Calculated properties

With r²SCAN, we obtain for Zr4O (No. 194) a modulus of rigidity of 54 GPa and a Young's modulus (Y) of 142 GPa.